First-principles data

## amorphous InGaZnO4, O atom (neighbours Ga at 1.84 Å (which has 4 O), Zn at 1.91 Å (4 O), Zn at 2.24 Å (4 O), In at 2.27 Å (5 O)), defect-free, quenched sample 2, 1 eV broadening, energy scale calibrated to ZnO's measured peak
r²SCAN with a full core hole results
remark: not checked against measurements; a learned potential made the glass
peak cross-section of the O K-edge absorption (1st of 4 peaks): 1.10 Mb
peak cross-section of the O K-edge absorption (2nd of 4 peaks): 1.02 Mb
peak cross-section of the O K-edge absorption (3rd of 4 peaks): 0.78 Mb
peak cross-section of the O K-edge absorption (4th of 4 peaks): 0.37 Mb